formula; symmetry; functional; reflectance (λ = 450 nm) [%]; reflectance (λ = 550 nm) [%]; reflectance (λ = 633 nm) [%]; reflectance (λ = 650 nm) [%]
Al1 Ru1 Sc1; #62; DFT-r2SCAN; 60; 56; 54; 55
LaYPd4; Cmcm; DFT-r2SCAN; 46; 46; 45; 45